DFT results

rev-vdW-DF2//r²SCAN+rVV10 run on bare W(110) surface, reaction Mo(PhEt)2 → C16H19Mo* + H* (by C-H scission; Mo(PhEt)2 = bis(ethylbenzene)molybdenum) at a full inhibitor layer of 3-hexyne (bound by hexyne → C6H9* + ½ H2; 3.4 per nm²), less one molecule per cell,, 1.48 nm² supercell (remark: not checked against measurements; a structure isn't fully relaxed) finished: ETS relative to the separated reactants = -0.01 eV, shift of the transition-state energy by the inhibitor, inhibited less uninhibited surface, each at its best site = 3.23 eV, ΔE, separated reactants → adsorbed products = -1.00 eV
HSE06-D3(BJ)//r²SCAN+rVV10 run on otherwise H-covered Si(001)-2×1, with one Sn atom just under the site, reaction Si2H6(g) → SiH3* + SiH3* (dissociative adsorption) at the two atoms of one dimer (bare Si and bare Si), 2.36 nm² cell (remark: not checked against measurements) finished: adsorption energy prior to reaction, negative for binding = -0.68 eV, reaction energy ΔE, separated reactants → product = -2.80 eV
r²SCAN with HSE06 band edges + a polaron self-interaction correction run on ferroelectric LiNbO3 (R3c), Si on O's site (remark: a charge may not be stable; the host's gap is unsure) finished: trap level Et − Ev (2+/+) = 4.37 eV, trap depth Ec − Et (2+/+) = 0.67 eV
r²SCAN with a full core hole run on amorphous InGaZnO_x (In/Ga/Zn molar ratio 3/1/2), O atom (of a hydroxyl; neighbours Zn at 1.94 Å (which has 4 O), In at 2.13 Å (6 O), In at 2.31 Å (5 O); H at 1.046 Å; 1.05 Å from the defect) at interstitial H (charge +1; as a hydroxyl; nearest metals Zn at 2.3 Å, Zn at 2.4 Å, In at 2.6 Å, In at 2.6 Å and In at 2.8 Å) (remark: such values missed their lab check; a learned potential made the glass) finished: E_onset(with defect) − E_onset(without defect) for the same atom's O K-edge absorption = 2.04 eV, defect-induced shift of the same atom's O K-edge absorption centroid = 1.18 eV
r²SCAN+rVV10 run on t-phase (P42/nmc) Hf₀.₅Zr₀.₅O₂ with Y and Ga dopants on 3.12% and 3.12% of the cation sites and compensating vacancies on 1.56% of the O sublattice, stress-free, Hf₁₅Zr₁₅YGaO₆₃ SQS supercell, one configuration finished: effective coordination number of Y = 7.6, average first-shell bond length of Y = 2.319 Å, effective coordination number of Hf = 6.4, average first-shell bond length of Hf = 2.127 Å, effective coordination number of Zr = 6.6, average first-shell bond length of Zr = 2.147 Å
HSE06 (relaxed in HSE06) run on V_O in a-In-Zn-O (In:Zn = 2:1), sample #8, 168 atoms (remark: a learned potential made the glass; not checked against measurements; the highest saddle's energy is only estimated; corrected for the glass's own relaxation) finished: long-range diffusion barrier relative to the most stable site, q = +2 = 1.48 eV
LAK + Boltzmann transport with a constant mean free path run on LaPdSn (P6̄2m), at the r2SCAN equilibrium geometry (remark: the same calculation in r2SCAN missed its lab check; so anisotropic that a polycrystal's value can lie far from the mean) finished: 1/(e·abs(mean RH)) at 295 K = 0.557 ×10²² cm⁻³, Hall mobility μH at 295 K per nanometer of mean free path = 2.38 cm²/(V s)
ωB97X-D3(BJ) run on gaseous Nb(SiCl2I)I4 finished: μ = 0.36 D
optB88-vdW//rev-vdW-DF2 run on reaction Ru(C2H5)Cp(CO)2* → Ru(cyclo[CCHCHCHCH])(C2H5)(CO)2* + H* on Ru(0001) precovered with 10.1 O per nm², surface cell area 1.59 nm² (remark: the same calculation in rev-vdW-DF2 missed its lab check on clean surfaces' barriers) finished: reaction barrier measured from the adsorbed reactant = 1.08 eV
HSE06 + transition-state theory with r²SCAN prefactors run on H_i in a-Ga-Zn-O (Ga:Zn = 1:5), sample #7, 150 atoms (remark: a learned potential made the glass; the activation energy is too high, to judge by measurements) finished: log10 D_eff [cm²/s] (T = 300 °C, EF = CBM, trapping at q = -1) = -12.9, log10 D_eff [cm²/s] (T = 400 °C, EF = CBM, trapping at q = -1) = -11.1
hybrid DFT (HSE06) run on Er-doped m-Hf₀.₅Zr₀.₅O₂ (P21/c), 18.8 cat% Er, with 4.69% compensating O vacancies, stress-free, Hf₁₃Zr₁₃Er₆O₆₁ SQS supercell, one configuration (remark: not checked against measurements; 4f levels left out) finished: computed energy gap (counting any defect levels) = 5.25 eV
scalar-relativistic PBE0 run on N–Ca pair (neutral atoms, isolated), energy: CM frame, scattering: classical, potential: repulsive part, state: lowest found (remark: not checked against measurements) finished: momentum transfer cross-section σmt at a collision energy of 100 eV = 2.01 Å²
r²SCAN+rVV10 run on layered hexagonal AlN alloyed with In (50% of the cation sublattice), flat layers imposed, stress-free, Al₂₄In₂₄N₄₈ SQS supercell, one configuration (remark: the same calculation in HSE06 missed its lab check) finished: computed energy gap (counting any defect levels) = 1.41 eV
harmonic transition-state theory on RPBE//rev-vdW-DF2 run on conversion of adsorbed cyclic CCCHCHCH into adsorbed CCHCHCHC on NiSi₂(111) with Si termination finished: log10 of the forward rate constant in s⁻¹ at 200 °C = -12.7, log10 of the forward rate constant in s⁻¹ at 300 °C = -8.0, log10 of the forward rate constant in s⁻¹ at 400 °C = -4.8
RPBE ΔSCF on r²SCAN+rVV10 geometries run on TiN(111) with a full NH adlayer extending the nitrogen sublattice (remark: its lab check passed, but had no case like this; an idealized termination) finished: bulk N 1s BE (interior line, vs. EF, calibrated to one measured peak) = 397.22 eV
LDA + Landauer transport run on bcc Mo(110) / about 7 Å of melt-quenched MoO2 / fcc Rh(111) junction, the lowest in energy of 3 small samples, listed from the bottom up, matched at 14:15 surface cells, strained by up to 1.7%, each crystal's close-packed rows turned from the last one's by 11° (remark: the same calculation in r2SCAN missed its lab check on sharp joins of pure metals; a learned potential made the glass; its magnetic state is unsure) finished: resistance–area product (RA) = 5.38 fΩ m², mean electron reflectivity seen from the lower Mo = 86.6 %, mean probability of electron backscattering into the upper Rh for incidence from that side = 92.3 %, Landauer conductance divided by cross-sectional area = 0.1663 ×10¹⁵ S/m²
vdW-DF2 run on phenol adsorbed on bare CoSi2(111), ending in a Si-Co-Si trilayer, not dissociated, surface concentration 0.91E14 cm-2 (remark: not checked against measurements) finished: E_slab+ads − E_slab − E_ads,free = 0.60 eV
DFT (r2SCAN) run on monoclinic hafnium oxide, F–H complex (Fᵢ–Hᵢ), M_tot = 0 μ_B at q = 0, M_tot = 1 μ_B at q = -1 (remark: one charge is never the lowest (negative U); one charge would lose its carrier to a band; from an extrapolated curve; such barriers missed their lab check, and real ones can be far lower) finished: height of the crossing point above the initial-state minimum in the configuration coordinate diagram, electron capture at q = 0 = 0.21 eV, Marcus electron-capture barrier, q = 0 = 0.23 eV
r²SCAN on r²SCAN+rVV10 geometries run on hydroxylated bixbyite In2O3(111), with 3.4 bridging OH per nm², Si atom (in C3H9Si; bonded to 3 C, and to O of the surface) of the adsorbed product of the step O-H* + SiMe3(NMe2) → O-SiMe3* + HNMe2, coverage 0.56 per nm² (remark: the product may have lower forms) finished: ground-state Bader charge of Si = 2.91 e, final-state Bader charge of Si, including the core-hole charge = 2.29 e, adsorbate's uptake of Bader electrons in response to core ionisation (overstates the charge transfer) = 0.27
B3LYP-D4/C-PCM with no outer waters run on [MnCl₂(H₂O)₄]⁰(aq), octahedral structure, 2S + 1 = 6 finished: smallest bond length between Mn and Cl = 2.454 Å, longest bonded Mn–Cl distance = 2.468 Å, shortest Mn–O(aqua) bond length = 2.267 Å, longest Mn–OH2 bond length = 2.276 Å
ωB97M-V/C-PCM//B3LYP-D4 run on aqueous Si–N bond cleavage in Si(NHSiH₃)₂(OH)-NHSiH₃ (Si3N4 cluster model) by H2O with the assistance of HF, 1 M etchant, 3 more waters treated explicitly, associative channel (remark: this method missed its lab check; the change with temperature is unreliable; ωB97M-V's Si-N barriers are far below those from measured etch rates) finished: log10 of the Eyring rate constant per bond (s⁻¹) at 80 °C and 1 M etchant = 1.3
PBEsol on r²SCAN geometries run on one Co interstitial in hydrogenated amorphous silicon carbide, a-SiC:H, at 42% H, charge state 0, averaged over the lowest-energy site in each cell (remark: not checked against measurements; the glass is a bond-switching model; the glass settled further in some cells) finished: formation energy with μ_Co = E(bulk Co) = 1.26 eV, solution energy referenced to the isolated Co atom = -4.56 eV
DFT (r2SCAN) run on reduced-density amorphous InGaZnO₄ (ρ = 5.53 g cm⁻³), O atom (bonded to 2 In and 1 Ga; 2.95 Å from the defect) at interstitial H (charge +1; as a hydroxyl; nearest metals Zn at 2.3 Å, Ga at 2.5 Å, In at 2.6 Å, Zn at 2.8 Å and In at 2.9 Å) (remark: not checked against measurements; a learned potential made the glass; without the cell's charged background, about 0.2 eV higher per unit of positive charge; with the core hole its sign may differ) finished: O 1s XPS binding energy shift (initial-state approximation) referenced to the mean of all O sites in the defect-free film = 0.44 eV, initial-state chemical shift of the O 1s XPS binding energy from the same atom's defect-free value = 0.26 eV
PBEsol on rescaled r²SCAN geometries run on niobium arsenide (I4₁md), isolated 0.45 nm thick (112) slab, Nb-terminated upper face, dissimilar lower face, 4 atomic layers finished: N(EF) (with broadening, EF within the gap) = 0.0880 states/(eV atom)